{"formula": "HfO2", "sg": "P42/nmc", "case": "interstitial Mo, in the growth that favours it most, with chemical potentials relative to the elements of 0 eV for Mo", "xc": "r²SCAN with HSE06 band edges", "remark": "a lower state may be missing; an unsure finite-size correction; not checked against measurements", "formation energy at the VBM for charge state +4 [eV]": -8.41, "formation energy at the VBM for charge state +3 [eV]": -5.73}
{"formula": "HfZrO4", "sg": "#2", "case": "nitrogen at an interstitial site (N_{i}), ordered alloy, elemental reference states for all atomic chemical potentials", "xc": "HSE06", "remark": "a lower state may be missing; the guest may have taken a host atom's site; not checked against measurements", "formation energy at the VBM for charge state -3 [eV]": 14.57}
{"formula": "baddeleyite (ZrO2)", "case": "ruthenium at an interstitial site (Ru_{i}), under the most favourable growth conditions for the dopant, Δμ_Ru = 0 eV relative to the elemental phase", "xc": "r²SCAN with HSE06 band edges", "remark": "a lower state may be missing; the defect may not keep this charge in a larger cell; an unsure finite-size correction; not checked against measurements", "formation energy at the VBM for charge state +6 [eV]": -5.00}